Calculated properties

Compound	System	Functional	Remark	Thermodynamic charge-state transition energy (0/-2) measured from the valence band top of 4H-SiC [eV]	Thermodynamic charge-state transition energy (-1/-2) measured from the valence band top of 4H-SiC [eV]
near-interfacial Si-site C in the SiO₂/4H-SiC(11̄00) system	2.8 Å into the 4H-SiC from interface 1, at a site bonded to 4 C	HISS	one site in one model; one charge is only metastable; not converged with the cell's size; the same calculation in HSE06 missed its lab check	3.85	3.87